Computed values

We ran r²SCAN on Co at the Σ11 (113)[1-10] STGB in fcc Cu (1.18 solute atoms per nm²) (remark: this method missed its lab check; the solute's site lies off the boundary plane) and found that its segregation energy from its most stable site in bulk Cu (negative if bound) (most stable site) is 0.00 eV.